silver gold chloride (AgAuCl4) [C2/c] / r2SCAN meta-GGA / electron effective mass: 1.62 m_0
TaCu3Te2Se2 [Cmm2] / r2SCAN meta-GGA / electron effective mass: 1.03 m_0
Be2AlAsSe2 [Pmn21] / r2SCAN+rVV10 / electron effective mass: 0.36 m_0
Zn2AsPSe6 [P31m] / r2SCAN meta-GGA / electron effective mass: 0.41 m_0
GaCuSi2As4 [I-42m] / r2SCAN meta-GGA / electron effective mass: 0.18 m_0
Ba2PbB2O6 [C2/m] / r2SCAN meta-GGA / electron effective mass: 0.89 m_0
Cu2ICl [I-42d] / r2SCAN+rVV10 / electron effective mass: 0.23 m_0
TaSr2SbO6 [P21/c] / r2SCAN meta-GGA / electron effective mass: 0.58 m_0
Cd2RbSbBr2 [P-4m2] / r2SCAN+rVV10 / electron effective mass: 0.22 m_0
ScOBr [Pmmn] / r2SCAN meta-GGA / electron effective mass: 1.78 m_0
AgK2SbBr6 [Fm-3m] / r2SCAN+rVV10 / electron effective mass: 0.28 m_0
β-PtI2 [P21/c] / r2SCAN+D4 / electron effective mass: 0.81 m_0
HgPSe2S [P-1] / r2SCAN+rVV10 / electron effective mass: 0.46 m_0
In2ZnSe2S2 [C2] / r2SCAN meta-GGA / electron effective mass: 0.19 m_0
ordered CrSI0.5Br0.5 [Pmm2] / r2SCAN+rVV10 / electron effective mass: 0.72 m_0
Bi3O2SCl3 [P4mm] / r2SCAN+rVV10 / electron effective mass: 0.29 m_0